First-principles data

At the ωB97M-V/SMD//B3LYP-D4 level, Si–Si bond cleavage in the silicon cluster model SiH2(OH)-SiH3 by HF2⁻ in the presence of NH4⁺ in aqueous solution (3 further explicit waters, etchant at 1 mol/L, its parts already together, associative path) (remark: this method missed its lab check; the change with temperature is unreliable; rough, as its top isn't a saddle) shows a Gibbs energy of activation at 80 °C taken as the largest increase from the reactants or any preceding minimum of 81.7 kJ mol⁻¹ and a log10 of the pseudo-first-order Eyring rate constant per bond in s⁻¹ at 80 °C and 1 mol/L preassociated etchant of 0.8.
According to ωB97M-V/SMD//B3LYP-D4, Si-Ge bond oxidation by H2O2 + HF in water (SiGe, cluster model SiH3-GeH3) (3 further explicit waters, etchant at 1 mol/L, its parts already together, multistep oxidation) (remark: this method missed its lab check; the change with temperature is unreliable; ωB97M-V's barriers for Ge and SiGe are far above those from measured etch rates) has a Gibbs energy of activation at 80 °C taken as the largest increase from the reactants or any preceding minimum of 140.0 kJ mol⁻¹ and a log10 of the pseudo-first-order Eyring rate constant per bond in s⁻¹ at 80 °C and 1 mol/L preassociated etchant of -7.8.
At the ωB97M-V/SMD//B3LYP-D4 level, the aqueous-phase Si–O bond cleavage of Si(NH2)(OH)2–OSiH3 (silicon oxynitride cluster) by OH⁻ in the presence of N(CH3)4⁺ (3 further explicit waters, etchant at 1 mol/L, its parts already together, associative path) (remark: this method missed its lab check; the change with temperature is unreliable) shows a Gibbs energy of activation at 80 °C taken as the largest increase from the reactants or any preceding minimum of 51.0 kJ mol⁻¹ and a log10 of the pseudo-first-order Eyring rate constant per bond in s⁻¹ at 80 °C and 1 mol/L preassociated etchant of 5.3.
At the ωB97M-V/SMD//B3LYP-D4 level, wet-chemical oxidation of the Ge-Ge bond in the germanium model cluster Ge(GeH3)2(OH)-GeH3 by aqueous H2O2 containing F⁻ (3 further explicit waters, etchant at 1 mol/L, its parts already together, multistep oxidation) (remark: this method missed its lab check; the change with temperature is unreliable; ωB97M-V's barriers for Ge and SiGe are far above those from measured etch rates) shows a Gibbs energy of activation at 80 °C taken as the largest increase from the reactants or any preceding minimum of 138.7 kJ mol⁻¹ and a log10 of the pseudo-first-order Eyring rate constant per bond in s⁻¹ at 80 °C and 1 mol/L preassociated etchant of -7.6.
According to ωB97M-V/SMD//B3LYP-D4, aqueous-phase scission of the tantalum–oxygen bond in TaO(OH)2-OTaO(OH)2 (a molecular model for Ta2O5) by H3PO4 (3 further explicit waters, etchant at 1 mol/L, a path on which the metal first binds the new group) (remark: this method missed its lab check; the change with temperature is unreliable; the metal has fewer neighbors than in many solids, so may react far more easily than its film; the metal may hold too few waters; ωB97M-V's barriers on metals are below measured ones; forms with a further bridge, which can be much lower, were left out) has a Gibbs energy of activation at 80 °C taken as the largest increase from the reactants or any preceding minimum of 61.9 kJ mol⁻¹, a decadic logarithm of the Eyring–Polanyi rate per bond in s⁻¹ at 80 °C with etchant at 1 mol dm⁻³ of 3.7, a Gibbs energy of activation at 160 °C taken as the largest increase from the reactants or any preceding minimum of 64.3 kJ mol⁻¹ and a decadic logarithm of the Eyring–Polanyi rate per bond in s⁻¹ at 160 °C with etchant at 1 mol dm⁻³ of 5.2.
At the ωB97M-V/SMD//B3LYP-D4 level, the aqueous cleavage of the Si-O bond of Si(CF3)(OH)2-OSiH3 (a cluster model of a low-k film or a silane's monolayer) by acid hydrolysis with H3O⁺ (3 further explicit waters, etchant at 1 mol/L, associative path) (remark: this method missed its lab check; the change with temperature is unreliable; probably too high, as the hydronium must stay beside the bond) shows a Gibbs energy of activation at 80 °C taken as the largest increase from the reactants or any preceding minimum of 94.0 kJ mol⁻¹, a decadic logarithm of the Eyring–Polanyi rate per bond in s⁻¹ at 80 °C with etchant at 1 mol dm⁻³ of -1.0, a Gibbs energy of activation at 160 °C taken as the largest increase from the reactants or any preceding minimum of 110.5 kJ mol⁻¹ and a decadic logarithm of the Eyring–Polanyi rate per bond in s⁻¹ at 160 °C with etchant at 1 mol dm⁻³ of -0.4.
According to ωB97M-V/SMD//B3LYP-D4, aqueous-phase scission of the tin–oxygen bond in Sn(OH)2F-OSn(OH)3 (a molecular model for SnO2) by HF (3 further explicit waters, etchant at 1 mol/L, a path on which the metal first binds the new group) (remark: this method missed its lab check; the change with temperature is unreliable; the metal has fewer neighbors than in many solids, so may react far more easily than its film; the metal may hold too few waters; ωB97M-V's barriers on metals are below measured ones; forms with a further bridge, which can be much lower, were left out) has a Gibbs energy of activation at 80 °C taken as the largest increase from the reactants or any preceding minimum of 54.3 kJ mol⁻¹ and a decadic logarithm of the Eyring–Polanyi rate per bond in s⁻¹ at 80 °C with etchant at 1 mol dm⁻³ of 4.8.
According to ωB97M-V/SMD//B3LYP-D4, the oxidation by aqueous H2O2 plus HCl of the Si-Si back bond of SiH(OH)-Si on an edge of an H-capped Si10 cluster ((100) model) (3 further explicit waters, etchant at 1 mol/L, its parts already together, multistep oxidation) (remark: this method missed its lab check; the change with temperature is unreliable) has a Gibbs energy of activation at 80 °C taken as the largest increase from the reactants or any preceding minimum of 113.0 kJ mol⁻¹ and a log10 of the pseudo-first-order Eyring rate constant per bond in s⁻¹ at 80 °C and 1 mol/L preassociated etchant of -3.9.